## Cs₃Rb₂TlBr₆ (C2/m, #12)
r2SCAN+rVV10 results
energy separation ΔE to the next valence band: 0.63 eV

## BaTh₂S₅ (P2₁/c, #14)
r2SCAN+rVV10 results
energy separation ΔE to the next valence band: 0.05 eV

## CdI2-type MgI₂
r2SCAN+rVV10 results
energy separation ΔE to the next valence band: 0.00 eV

## Be2GeSiN4 (I-4)
DFT-r2SCAN results
energy separation ΔE to the next valence band: 0.00 eV

## Rb₂TiBr₂Cl₄ (I4/mmm, #139)
r2SCAN+rVV10 results
energy separation ΔE to the next valence band: 0.00 eV

## RbNb₄Br₁₁ (Pmma, #51)
r2SCAN+rVV10 results
energy separation ΔE to the next valence band: 0.00 eV

## Ga₄SiO₈ (C2/m, #12)
DFT-r2SCAN results
energy separation ΔE to the next valence band: 0.34 eV

## C₃₆H₃₄O₄ (P1̄, #2)
r2SCAN+rVV10 results
energy separation ΔE to the next valence band: 0.55 eV

## Cs₃PbCd₂Cl₉ (P3̄m1, #164)
r2SCAN+rVV10 results
energy separation ΔE to the next valence band: 1.17 eV

## HgInSCl (R3m, #160)
r2SCAN+rVV10 results
energy separation ΔE to the next valence band: 2.17 eV

## RbLiMg₂Cl₆ (C2/c, #15)
r2SCAN+rVV10 results
energy separation ΔE to the next valence band: 0.00 eV

## Na3LaY2Te6 (C2/m)
r2SCAN+rVV10 results
energy separation ΔE to the next valence band: 0.00 eV

## BaGa₁₂O₁₉ (P6₃mc, #186)
DFT-r2SCAN results
energy separation ΔE to the next valence band: 0.00 eV

## C₁₆H₁₆N₂ (Cc, #9)
r2SCAN+rVV10 results
energy separation ΔE to the next valence band: 0.00 eV

## C14H32Br6P2Se (P-1)
r2SCAN+rVV10 results
energy separation ΔE to the next valence band: 0.72 eV

## C₅H₇Br₂ClN₂O (P2₁/c, #14)
r2SCAN+rVV10 results
energy separation ΔE to the next valence band: 0.00 eV

## Tl2ZrBr6 (R-3)
r2SCAN+rVV10 results
energy separation ΔE to the next valence band: 0.10 eV

## BaCaMgAs₂ (Cmc2₁, #36)
r2SCAN+rVV10 results
energy separation ΔE to the next valence band: 0.23 eV

## CsK₃ZnBi₂ (P6₃/mmc, #194)
r2SCAN+rVV10 results
energy separation ΔE to the next valence band: 0.00 eV

## K₂OsO₂Cl₄ (I4/mmm, #139)
DFT-r2SCAN results
energy separation ΔE to the next valence band: 1.31 eV

## KSnIO₆ (P312, #149)
DFT-r2SCAN results
energy separation ΔE to the next valence band: 0.00 eV

## ZnP₂N₄ (R3̄, #148)
DFT-r2SCAN results
energy separation ΔE to the next valence band: 0.12 eV

## NaSr₂BiS₄ (Imma, #74)
r2SCAN+rVV10 results
energy separation ΔE to the next valence band: 0.02 eV

## CaSbO₂I (Cmcm, #63)
DFT-r2SCAN results
energy separation ΔE to the next valence band: 0.75 eV

## Sc2(SO4)3 (R-3c)
DFT-r2SCAN results
energy separation ΔE to the next valence band: 0.01 eV

## C15H10O2 (P-1)
r2SCAN+rVV10 results
energy separation ΔE to the next valence band: 0.36 eV

## Li₄DyEr₃S₈ (R3̄m, #166)
DFT-r2SCAN results
energy separation ΔE to the next valence band: 0.04 eV

## CsHgAuSe2 (Cmme)
r2SCAN+rVV10 results
energy separation ΔE to the next valence band: 0.15 eV

## KNaPa₂O₆ (R3, #146)
DFT-r2SCAN results
energy separation ΔE to the next valence band: 0.00 eV

## CdZnO2 (P21)
DFT-r2SCAN results
energy separation ΔE to the next valence band: 0.04 eV

## CsNaTlSb (R3m)
r2SCAN+rVV10 results
energy separation ΔE to the next valence band: 0.46 eV

## C₅H₅BrCuN₃O₂ (P2₁/c, #14)
r2SCAN+rVV10 results
energy separation ΔE to the next valence band: 0.00 eV